Task: estimate the r²SCAN+rVV10 result for a freestanding (211)-oriented antipolar Pbca HfO₂ thin film with a thickness of 4 cation layers (clean slab, indexed to a 10.0 × 5.2 × 5.0 Å bulk cell) (remark: not checked against measurements; the k-mesh can miss a band edge).
Answer: two-surface average ionization energy (IE) 7.07 eV, electron affinity averaged over both surfaces 2.72 eV and calculated band-gap energy (counting any surface states) 4.3 eV